Simulation summary

PdSr<sub>2</sub>O<sub>4</sub> in Pbam, #55, (010) face, d<sub>slab</sub> = 9.8 Å | OFR2 | calculated smallest direct gap 0.904 eV
ordered In<sub>0.5</sub>Ga<sub>0.5</sub>S in Cm, #8, 2D slab, N = 3 layers | rev-vdW-DF2 | calculated smallest direct gap 1.955 eV